Task: estimate the BEEF-vdW + harmonic transition-state theory on rescaled rev-vdW-DF2 geometries and vibrations result for boron diffusion toward the stepped Ru(10-15) surface from below (1.0 B/nm², subsurface (≤ 2.15 Å deep) → surface, most stable site of each) (remark: not checked against measurements; the highest saddle may be that of a move along the surface; the saddle leads to a state with a displaced host atom).
Answer: log10 of the rate coefficient in 1/s at 200 °C 4.3, log10 of the rate coefficient in 1/s at 300 °C 5.9 and log10 of the rate coefficient in 1/s at 400 °C 7.0